r2SCAN gives a Mn substitutional on Ga next to a B substitutional on Ga in wurtzite gallium mononitride (charge -1, C1 symmetry, local vibrational mode: the 5th highest of 7, in a phonon gap) (remark: its lab check passed, but had no case like this) a ¹¹B→¹⁰B isotope shift of the harmonic frequency for the defect's B atom of 4.3 cm⁻¹.

r2SCAN gives H in an interstitial position next to a Mo substitutional on W in 2H-tungsten(IV) sulfide (2H polytype, at the measured lattice, charge -1, Cs symmetry, local vibrational mode: the 4th highest of 4, mostly of atoms other than the defect's H, in a phonon gap) (remark: its lab check passed, but had no case like this) a harmonic frequency shift on replacing the defect's hydrogen with deuterium of -3.3 cm⁻¹, a H/D wavenumber ratio in the harmonic approximation on deuteration of the defect of 1.014 and an isotopic shift of the harmonic frequency on replacing ³²S with ³⁴S at one site 1.45 Å from the H atom of the defect of -5.4 cm⁻¹.